Q: What does HSE06+D3 give for Sc4Sn7Sb4S24 (C2/m)?
A: The volume is 24.5 Å³/atom.

Q: What does DFT (r2SCAN) give for ScMnFe (Cmcm)?
A: The volume is 15.5 Å³/atom.

Task: estimate the r2SCAN+rVV10 result for Ca4P2Te (I-42d).
Answer: volume 25.5 Å³/atom

Task: estimate the r2SCAN+rVV10 result for Rh3SbTe5 (P6_3/mmc).
Answer: volume 26.8 Å³/atom

Q: What does DFT (r2SCAN) give for WGaSi (Fdd2)?
A: The volume is 14.2 Å³/atom.

Task: estimate the r2SCAN+rVV10 result for Bi3InTe6 (P3m1) (spin-restricted).
Answer: volume 35.6 Å³/atom

Q: What does r2SCAN+rVV10 give for Y3BiO6 (R-3m)?
A: The volume is 15.7 Å³/atom.

Q: What does DFT (r2SCAN) give for ZnMo6N6 (Fm-3m)?
A: The volume is 11.1 Å³/atom.

Task: estimate the hybrid DFT (HSE06) result for BeV2O6 (P4_32_12).
Answer: volume 15.7 Å³/atom

Task: estimate the r2SCAN+rVV10 result for La4AsO2 (C2/m).
Answer: volume 25.6 Å³/atom

Task: estimate the DFT (r2SCAN) result for CaMn2Co5 (Cmcm).
Answer: volume 15.2 Å³/atom

Task: estimate the DFT (r2SCAN) result for TiFeBe4 (P6_3mc).
Answer: volume 9.3 Å³/atom